Computed values

Indium substituting for gallium in Sc₃GaO (P6₃/mmc) (1 in 6) was studied in r²SCAN, where its substitution energy equals 0.15 eV. Sb substituting for P (site 3 of 3) in In5AlP3As3 (P1) (1 in 6) was studied in r²SCAN+rVV10 (remark: doubtful: it includes the strain energy of another functional's geometry), where its substitution energy equals 0.80 eV. Within rev-vdW-DF2, Na substituting for Ca (6-fold site) in Ca3Cu2 (P4/mbm) (1 in 18) (remark: doubtful: it includes the strain energy of another functional's geometry) is found to have a substitution energy of 0.68 eV. Within r²SCAN, Si substituting for C (site 2 of 2) in Hf5Ga2C3 (C2/m) (1 in 9) is found to have a substitution energy of 3.27 eV. Mercury substituting for aluminum (site 1 of 3) in Y₂Au₃Al₄Sn (C222) (1 in 12) was studied in PET-OMAD-S (machine-learned potential), where its substitution energy equals 1.07 eV. Carbon substituting for boron in Mg₂Rh₅AlB₂ (P4/mbm) (1 in 8) was studied in SevenNet-l3i5 (machine-learned potential), where its substitution energy equals 2.04 eV. Within HSE06, zinc substituting for gold (site 1 of 3) in La₂Au₄Al₃Si (P-4m2) (1 in 16) is found to have a substitution energy of 0.57 eV. Antimony substituting for zinc (site 2 of 2) in monoclinic ZnAs₂ (1 in 8) was studied in LDA (remark: doubtful: it includes the strain energy of another functional's geometry), where its substitution energy equals 1.70 eV. Within r²SCAN-L, Pt substituting for Be in orthorhombic BeSiN2 (Pna21) (1 in 8) (remark: doubtful: it includes the strain energy of another functional's geometry) is found to have a substitution energy of 7.54 eV. Calcium substituting for barium in BaNiO₃ (P6₃mc) (1 in 6) was studied in PBEsol, where its substitution energy equals 0.64 eV. Within SevenNet-l3i5+D3(BJ) (machine-learned potential), boron substituting for germanium (next to 2 S and 4 Se) in Sn₂Ge₂SSe₇ (Pm) (1 in 4) is found to have a substitution energy of 0.93 eV. Within r²SCAN, potassium substituting for calcium in post-titanite CaGe₂O₅ (1 in 4) is found to have a substitution energy of 6.36 eV. Ruthenium substituting for osmium in CsRb₂OsO₄ (I-4m2) (1 in 4) was studied in PBEsol, where its substitution energy equals 0.84 eV. Ag substituting for Pd in Pt9Pd2Sb (P4/mmm) (1 in 8) was studied in r²SCAN+rVV10+SOC (remark: doubtful: it includes the strain energy of another functional's geometry), where its substitution energy equals 0.19 eV. Within PBEsol, nickel substituting for cobalt (site 2 of 4) in Mn₃Co₇Pt₂ (Pm) (1 in 14) (remark: doubtful) is found to have a substitution energy of -0.11 eV. Within vdW-DF2, gallium substituting for magnesium in alpha-Mg₂C₃ (1 in 12) is found to have a substitution energy of 2.99 eV. Carbon substituting for boron (site 2 of 2) in TaNb₂AlB₈ (P6/mmm) (1 in 32) was studied in r²SCAN+SOC, where its substitution energy equals 1.93 eV. Manganese substituting for magnesium in MgCu₂Zn₄ (I4/mmm) (1 in 4) was studied in HSE06 (remark: doubtful: it includes the strain energy of another functional's geometry), where its substitution energy equals 0.16 eV. Within r²SCAN, P substituting for S (site 4 of 4) in Pb2SnS2Se (Pm) (1 in 8) is found to have a substitution energy of 1.59 eV. Bismuth substituting for tin in SnGe₅SeTe₅ (Pm) (1 in 4) was studied in SevenNet-l3i5 (machine-learned potential), where its substitution energy equals 0.25 eV. Within PBEsol, silver substituting for palladium (next to 6 Cd and 3 Gd) in GdPdCd (P31m) (1 in 9) is found to have a substitution energy of 0.89 eV. Tellurium substituting for phosphorus (9-fold site) in TiIrP (P31m) (1 in 9) was studied in SCAN+rVV10, where its substitution energy equals 2.81 eV. Within PBEsol+D3(BJ), boron substituting for zinc in sphalerite (ZnS) (1 in 27) (remark: doubtful: it includes the strain energy of another functional's geometry) is found to have a substitution energy of 3.11 eV. Palladium substituting for nickel (site 2 of 2) in TiNi₃Si₈ (R-3m) (1 in 12) was studied in LDA (remark: doubtful: it includes the strain energy of another functional's geometry), where its substitution energy equals 0.89 eV. Within r²SCAN+SOC, Sb substituting for Si (site 3 of 5) in Si5C (P2/m) (1 in 20) is found to have a substitution energy of 0.95 eV. Arsenic substituting for nitrogen in ZnN₂O₆ (Pa-3) (1 in 8) was studied in SCAN (remark: doubtful: it includes the strain energy of another functional's geometry), where its substitution energy equals -2.05 eV. Germanium substituting for arsenic (site 4 of 4) in In₂GaPAs₂ (Pm) (1 in 8) was studied in r²SCAN, where its substitution energy equals 1.40 eV. Within MACE-MPA-0 (machine-learned potential), copper substituting for silicon (next to 8 Mo and 2 Si) in Mo₅Si₃ (C2/c) (1 in 12) is found to have a substitution energy of 0.90 eV. Within r²SCAN, P substituting for Se (site 2 of 3) in Mg2CdSe3 (Cc) (1 in 18) is found to have a substitution energy of 2.98 eV. Ni substituting for Bi in MgBi2O6 (P42/mnm) (1 in 8) was studied in r²SCAN+rVV10, where its substitution energy equals 3.11 eV. Aluminum substituting for zinc in Rb₂ZnGeSe₄ (I-42m) (1 in 4) was studied in PET-OMat-S (machine-learned potential), where its substitution energy equals -0.31 eV. Within HSE06, germanium substituting for tantalum in MgTa₂O₆ (P4₂/mnm) (1 in 8) (remark: doubtful: it includes the strain energy of another functional's geometry) is found to have a substitution energy of 7.63 eV.